Cd2SSe (P-4m2) by DFT (PBE) -> D_calc 4.998 g/cm3, average nearest-neighbor distance 2.616 angstrom, a-axis lattice constant 4.291 angstrom, lattice constant c 12.12 angstrom, average nearest-neighbor distance at the 4-coordinate Cd site 2.627 angstrom
Fe-Co-Pt-Pd compound FeCoPtPd (#47) by MACE-MPA-0 (machine-learned potential) -> volume per atom 13.8 Å3/atom
ordered WSe₀.₅Te₁.₅ (#156) by rVV10 -> K0 43 GPa
tantala (#65) by vdW-DF2 -> E_f -3.21 eV atom⁻¹ [experimental value: Ta2O5 (β): formation enthalpy -489 kcal/mol (powder, 298.15 K, combustion bomb calorimetry)]